Task: estimate the r2SCAN result for WIrO₆ (P2₁/c, no. 14).
Answer: Ir RMS displacement per axis at 298 K 0.053 Å, W RMS displacement per axis at 298 K 0.062 Å and O RMS displacement per axis at 298 K 0.081 Å

Task: estimate the r2SCAN result for L12 TiPd3 (Pm-3m).
Answer: Ti RMS displacement per axis at 298 K 0.077 Å and Pd RMS displacement per axis at 298 K 0.069 Å

Q: What does r2SCAN give for IrBa₄O₆ (R3̄c, no. 167)?
A: The Ba RMS displacement per axis at 298 K is 0.090 Å, the Ir RMS displacement per axis at 298 K is 0.065 Å and the O RMS displacement per axis at 298 K is 0.094 Å.

Task: estimate the r2SCAN result for In4GeS4 (Pa-3).
Answer: In RMS displacement per axis at 298 K 0.113 Å, Ge RMS displacement per axis at 298 K 0.103 Å and S RMS displacement per axis at 298 K 0.110 Å

Q: What does r2SCAN give for YSi₃N₅ (P2₁2₁2₁, no. 19)?
A: The Y RMS displacement per axis at 298 K is 0.074 Å, the Si RMS displacement per axis at 298 K is 0.054 Å and the N RMS displacement per axis at 298 K is 0.073 Å.

Task: estimate the r2SCAN result for ReMg₂LiN₄ (Pmn2₁, no. 31).
Answer: Li RMS displacement per axis at 298 K 0.114 Å, Mg RMS displacement per axis at 298 K 0.082 Å, Re RMS displacement per axis at 298 K 0.061 Å and N RMS displacement per axis at 298 K 0.082 Å

Q: What does r2SCAN give for BaNO₃Cl (Pnma, no. 62)?
A: The Ba RMS displacement per axis at 298 K is 0.120 Å, the N RMS displacement per axis at 298 K is 0.121 Å, the Cl RMS displacement per axis at 298 K is 0.125 Å and the O RMS displacement per axis at 298 K is 0.155 Å.

Task: estimate the r2SCAN+rVV10 result for TbO₂H₂Cl (P2₁/m, no. 11).
Answer: Tb RMS displacement per axis at 298 K 0.080 Å, O RMS displacement per axis at 298 K 0.089 Å, H RMS displacement per axis at 298 K 0.163 Å and Cl RMS displacement per axis at 298 K 0.106 Å

Task: estimate the r2SCAN+U result for tavorite lithium cobalt fluorosulfate.
Answer: Li RMS displacement per axis at 298 K 0.132 Å, Co RMS displacement per axis at 298 K 0.086 Å, S RMS displacement per axis at 298 K 0.080 Å, O RMS displacement per axis at 298 K 0.107 Å and F RMS displacement per axis at 298 K 0.102 Å

Task: estimate the r2SCAN+U result for FeLuBa₂O₆ (Fm3̄m, no. 225).
Answer: Ba RMS displacement per axis at 298 K 0.072 Å, Lu RMS displacement per axis at 298 K 0.058 Å, Fe RMS displacement per axis at 298 K 0.052 Å and O RMS displacement per axis at 298 K 0.081 Å

Task: estimate the r2SCAN result for Al₂Ga₂Sb₂O₉ (Pbam, no. 55).
Answer: Ga RMS displacement per axis at 298 K 0.064 Å, Al RMS displacement per axis at 298 K 0.064 Å, Sb RMS displacement per axis at 298 K 0.068 Å and O RMS displacement per axis at 298 K 0.088 Å

Task: estimate the r2SCAN+rVV10 result for InSb₃F₁₈ (P3̄c1, no. 165).
Answer: In RMS displacement per axis at 298 K 0.107 Å, Sb RMS displacement per axis at 298 K 0.107 Å and F RMS displacement per axis at 298 K 0.141 Å

Task: estimate the r2SCAN result for zinc-blende cadmium monosulfide.
Answer: Cd RMS displacement per axis at 298 K 0.133 Å and S RMS displacement per axis at 298 K 0.118 Å

Q: What does r2SCAN give for Ru₃Ba₄O₁₀ (Cmce, no. 64)?
A: The Ba RMS displacement per axis at 298 K is 0.090 Å, the Ru RMS displacement per axis at 298 K is 0.063 Å and the O RMS displacement per axis at 298 K is 0.097 Å.

Task: estimate the r2SCAN result for Zr₆ScN₈ (Fm3̄m, no. 225).
Answer: Sc RMS displacement per axis at 298 K 0.052 Å, Zr RMS displacement per axis at 298 K 0.057 Å and N RMS displacement per axis at 298 K 0.062 Å

Q: What does r2SCAN give for HfLaSbO₆ (P3̄1c, no. 163)?
A: The La RMS displacement per axis at 298 K is 0.082 Å, the Hf RMS displacement per axis at 298 K is 0.072 Å, the Sb RMS displacement per axis at 298 K is 0.064 Å and the O RMS displacement per axis at 298 K is 0.088 Å.

Task: estimate the r2SCAN result for Sr2AuN (R-3m).
Answer: Sr RMS displacement per axis at 298 K 0.113 Å, Au RMS displacement per axis at 298 K 0.230 Å and N RMS displacement per axis at 298 K 0.111 Å

Task: estimate the r2SCAN result for MgGeO₃ (magnesium metagermanate) (Pbca, no. 61).
Answer: Mg RMS displacement per axis at 298 K 0.075 Å, Ge RMS displacement per axis at 298 K 0.063 Å and O RMS displacement per axis at 298 K 0.079 Å

Q: What does r2SCAN+rVV10 give for SnZn₂Te₄ (P4̄2m, no. 111)?
A: The Zn RMS displacement per axis at 298 K is 0.129 Å, the Sn RMS displacement per axis at 298 K is 0.111 Å and the Te RMS displacement per axis at 298 K is 0.116 Å.

Task: estimate the r2SCAN result for Ba3Ge6O12N2 (P-3).
Answer: Ba RMS displacement per axis at 298 K 0.108 Å, Ge RMS displacement per axis at 298 K 0.079 Å, O RMS displacement per axis at 298 K 0.108 Å and N RMS displacement per axis at 298 K 0.095 Å

Task: estimate the r2SCAN result for ErVO₄ (erbium vanadate) (I4₁/a, no. 88).
Answer: Er RMS displacement per axis at 298 K 0.064 Å, V RMS displacement per axis at 298 K 0.062 Å and O RMS displacement per axis at 298 K 0.081 Å

Task: estimate the r2SCAN result for ZnSmPO (R3̄m, no. 166).
Answer: Sm RMS displacement per axis at 298 K 0.068 Å, Zn RMS displacement per axis at 298 K 0.092 Å, P RMS displacement per axis at 298 K 0.076 Å and O RMS displacement per axis at 298 K 0.078 Å

Q: What does r2SCAN give for AgF₃ (silver(III) fluoride) (Pnma, no. 62)?
A: The Ag RMS displacement per axis at 298 K is 0.087 Å and the F RMS displacement per axis at 298 K is 0.142 Å.

Task: estimate the r2SCAN result for Cu2BeSnSe4 (I-4).
Answer: Cu RMS displacement per axis at 298 K 0.126 Å, Be RMS displacement per axis at 298 K 0.107 Å, Sn RMS displacement per axis at 298 K 0.094 Å and Se RMS displacement per axis at 298 K 0.095 Å

Q: What does r2SCAN+rVV10 give for Ba(OH)₂·3H₂O (Pnma, no. 62)?
A: The Ba RMS displacement per axis at 298 K is 0.110 Å, the O RMS displacement per axis at 298 K is 0.136 Å and the H RMS displacement per axis at 298 K is 0.171 Å.

Q: What does r2SCAN+U give for CoBa₂SbO₆ (I4/mmm, no. 139)?
A: The Ba RMS displacement per axis at 298 K is 0.072 Å, the Co RMS displacement per axis at 298 K is 0.073 Å, the Sb RMS displacement per axis at 298 K is 0.052 Å and the O RMS displacement per axis at 298 K is 0.083 Å.

Task: estimate the r2SCAN result for PbCdYb (P6̄2m, no. 189).
Answer: Yb RMS displacement per axis at 298 K 0.119 Å, Cd RMS displacement per axis at 298 K 0.136 Å and Pb RMS displacement per axis at 298 K 0.114 Å

Q: What does r2SCAN+U give for SnInCo₂O₆ (R3, no. 146)?
A: The Co RMS displacement per axis at 298 K is 0.062 Å, the In RMS displacement per axis at 298 K is 0.062 Å, the Sn RMS displacement per axis at 298 K is 0.057 Å and the O RMS displacement per axis at 298 K is 0.071 Å.

Q: What does r2SCAN give for ScAuSrS₃ (P2₁/m, no. 11)?
A: The Sr RMS displacement per axis at 298 K is 0.119 Å, the Au RMS displacement per axis at 298 K is 0.103 Å, the Sc RMS displacement per axis at 298 K is 0.093 Å and the S RMS displacement per axis at 298 K is 0.096 Å.

Q: What does r2SCAN give for half-Heusler SnAuSc (F4̄3m, no. 216)?
A: The Sc RMS displacement per axis at 298 K is 0.079 Å, the Au RMS displacement per axis at 298 K is 0.078 Å and the Sn RMS displacement per axis at 298 K is 0.076 Å.

Task: estimate the r2SCAN result for Cr5SnSe8 (Cm).
Answer: Cr RMS displacement per axis at 298 K 0.092 Å, Sn RMS displacement per axis at 298 K 0.255 Å and Se RMS displacement per axis at 298 K 0.096 Å

Q: What does r2SCAN give for Be₂MgS₃ (Cc, no. 9)?
A: The Mg RMS displacement per axis at 298 K is 0.098 Å, the Be RMS displacement per axis at 298 K is 0.094 Å and the S RMS displacement per axis at 298 K is 0.083 Å.